Calculated properties

the Br + Pd system (two neutral atoms in free space) (lowest-lying state found, rV(r)/(Z_1Z_2) in atomic units) was studied in scalar-relativistic r²SCAN (remark: not checked against measurements), where its Coulomb screening factor for atoms 1.3 Å apart equals 0.00238, its Coulomb screening factor for atoms 1.4 Å apart equals 0.00156, its Coulomb screening factor for atoms 1.5 Å apart equals 0.000989, its Coulomb screening factor for atoms 1.6 Å apart equals 0.000581, its Coulomb screening factor for atoms 1.8 Å apart equals 8.89e-05 and its Coulomb screening factor for atoms 2 Å apart equals -0.000147.